Computed values

| Formula | Symmetry | Case | Theory | Lattice parameter along the a axis [angstrom] | Unit-cell parameter b [angstrom] | Lattice constant c [angstrom] | avg. dopant–NN distance (3 neighbors) [angstrom] | Change in cell volume per atom [%] |
|---|---|---|---|---|---|---|---|---|
| Bi3InTe6 | Cm | I substitutional on Te (site 6 of 6), on 1 of 18 sublattice sites | rVV10 | 7.760 | 4.452 | 20.70 | 3.209 | 0.197 |